Calculated properties

Q: What does a learned potential, on a structure that the potential relaxed and DFT didn't give for Al$_2$TaSe$_4$ in P$\bar{3}$m1, No. 164?
A: The mean atomic volume of the structure optimised with a machine-learned potential and not with DFT is 22.22 A^3/atom, the formation energy from a machine-learning potential on its own relaxed structure without DFT relaxation is -0.770 eV per atom and the machine-learned force field energy above the hull of competing phases (MLFF-optimised geometry, not optimised by DFT) is 219 meV atom⁻¹.

Task: estimate the r²SCAN result for ZrRh$_2$Pd$_2$ in Cmmm, No. 65.
Answer: ρ 11.02 g/cm^3, energy above the convex hull of competing phases 6 meV atom⁻¹, cohesion energy 5.59 eV per atom and density of states at the Fermi energy 0.74 per eV per atom

Task: estimate the r²SCAN result for Sr$_{10}$(O$_2$)(PO$_4$)$_6$ in P$\bar{3}$, No. 147.
Answer: cell volume per atom 14.1 A^3/atom

Task: estimate the RPA, on RPBE's structures result for Sc$_2$HfTiIr$_4$(101) surface in Immm, No. 71 (sites: 2).
Answer: CO adsorption energy (RPA) -1.39 eV

Q: What does r²SCAN give for Fe$_2$CoAl$_8$(11$\bar{1}$) surface in C2/m, No. 12?
A: The electron work function is 4.33 eV.

Q: What does r²SCAN give for SrLaPt$_6$P$_2$ in P4/nmm, No. 129?
A: The cell volume per atom is 18.5 A^3/atom.

Task: estimate the r²SCAN result for SrLa$_2$Cu$_2$O$_6$ in I4/mmm, No. 139.
Answer: E$_{form}$ -2.53 eV per atom

Q: What does r²SCAN give for Ti$_3$Te$_2$O$_{12}$(11$\bar{2}$3) surface in R$\bar{3}$, No. 148?
A: The surface energy σ is 0.94 J m⁻².

Q: What does r²SCAN give for Sr$_4$NiOsO$_8$(001) surface in Cmmm, No. 65?
A: The surface energy σ is 0.95 J m⁻².

Task: estimate the HSE result for ordered Ge$_{0.125}$Si$_{0.875}$ in P6$_3$mc, No. 186.
Answer: theoretical smallest direct gap 0.79 eV and theoretical band-gap energy (incl. SOC) 0.76 eV

Task: estimate the r²SCAN result for Hf3In2C2 in P-3m1.
Answer: ρ 10.74 g/cm^3, cohesion energy 6.37 eV per atom and density of states at the Fermi energy 0.321 per eV per atom

Q: What does band alignment (HSE06, as a correction to r²SCAN+rVV10) give for the (010) surface of PbAsO2I in Cc (against: water)?
A: The band-edge margin for hydrogen production at pH 7 with the HSE06 hybrid functional is 0.20 eV, the OER driving force of photogenerated holes at pH 7 from HSE06 is 1.30 eV and the HSE06 limiting driving force for water splitting at pH 7 on the most stable surface is 0.20 eV.

Task: estimate the BEEF-vdW, on RPBE's structures result for the (001) surface of alpha-MoSi2 in I4/mmm (slab: large).
Answer: E$_{ads}$ of CO (BEEF-vdW) -0.37 eV

Task: estimate the r²SCAN result for Sr$_{15}$AcCr$_{15}$AtO$_{64}$ in P$\bar{4}$, No. 81.
Answer: net spin moment 0.00 μB per atom

Task: estimate the r²SCAN result for Ba$_5$In$_3$HfTa$_3$O$_{18}$ in P3m1, No. 156.
Answer: E$_{form}$ -2.94 eV per atom

Q: What does r²SCAN give for RbY$_2$Ti$_2$TaO$_{10}$ in P2$_1$/c, No. 14?
A: The net spin moment is 0.00 μB per atom.

Task: estimate the RPBE result for the (110) surface of chalcopyrite MgSnAs2 in I-42d.
Answer: H adsorption energy (RPBE) 0.02 eV

Task: estimate the r²SCAN result for Y$_4$Ir$_3$ in I4/mmm, No. 139.
Answer: theoretical band gap E$_g$ 0.00 eV

Q: What does an optimally tuned hybrid (PBE-based, with a spin-orbit correction) give for Ca$_3$CuGa$_2$P$_3$S in R3m, No. 160?
A: The theoretical E$_g$,dir − E$_g$,fund (OT hybrid functional) is 0.48 eV.

Q: What does r²SCAN+rVV10 give for KNaS4 in I-42d?
A: The E$_{form}$ is -0.76 eV per atom.

Q: What does r²SCAN give for Sc$_{11}$Mg$_4$Hf$_5$As$_{20}$ in I4/m, No. 87?
A: The cell volume per atom is 20.4 A^3/atom.

Task: estimate the r²SCAN result for IrPd$_2$Pb$_6$ in I4/mcm, No. 140.
Answer: ρ 13.11 g/cm^3, cohesion energy 3.68 eV per atom and density of states at the Fermi energy 0.427 per eV per atom

Task: estimate the r²SCAN+U result for HfWO$_4$ in Cmmm, No. 65 (element: O).
Answer: energy to create one oxygen vacancy on a crystal facet 4.85 eV

Q: What does r²SCAN give for Zr$_{16}$Al$_4$C$_{13}$S$_7$ in P3m1, No. 156?
A: The E$_{form}$ is -1.20 eV per atom.

Q: What does r²SCAN give for YAl$_3$C$_3$(0001) surface in P6$_3$/mmc, No. 194 (remark: may be polar)?
A: The surface energy σ is 1.95 J m⁻².

Q: What does r²SCAN+rVV10 give for MgAl$_2$Te$_4$ in Aem2, No. 39?
A: The shear modulus of elasticity is 17 GPa and the Young's modulus is 44 GPa.

Task: estimate the r²SCAN+U result for HgMoO4 in I41/a.
Answer: shear modulus of elasticity 13 GPa and Young's modulus 36 GPa

Task: estimate the HSE result for KBa$_4$SiS$_4$ in Pban, No. 50.
Answer: theoretical band gap E$_g$ 1.18 eV

Task: estimate the r²SCAN result for CoNiPt in P2/m, No. 10.
Answer: maximum local magnetic moment 2.12 μB, net magnetization 0.99 T, spin polarization ratio at the Fermi energy (absolute value) 64 % and min(E$_{non}$-FM) − E$_{FM}$ 58 meV per magnetic atom

Task: estimate the an independent-particle absorption spectrum (r²SCAN+rVV10, shifted to HSE06's gap) result for LiF in Fm$\bar{3}$m, No. 225 (gap: HSE06, wavelength: 589, thickness: 500).
Answer: theoretical absorption onset offset E$_{onset}$ − E$_g$ 0.00 eV, refractive index n (λ = 589 nm) 1.39 and birefringence at a wavelength of 589 nm 0.000
Measurements on it find a refractive index of 1.3832 (at 1500 nm, 296.75 K).

Task: estimate the r²SCAN+U result for FeTiTaO$_6$ in C2/m, No. 12.
Answer: net spin moment 0.00 μB per atom

Q: What does HSE give for Be2SnGeAs4 in P2221?
A: The theoretical smallest direct gap is 1.24 eV and the theoretical band-gap energy (incl. SOC) is 1.12 eV.